First-principles data

hybrid DFT (HSE06) predicts that YTiIrZn [F-43m, no. 216] has an energy of formation of -0.5 eV/atom.